DFT results

formula; space group; theory; result
AuF₇Ru; #11; r²SCAN+rVV10; "density 5.36 g/cc; decomposition energy (negative if stable) 16 meV/atom; cohesive energy 3.49 eV per atom"
Mo2TcNi3Si3; Pnma; r2SCAN meta-GGA; formation enthalpy -0.47 eV per atom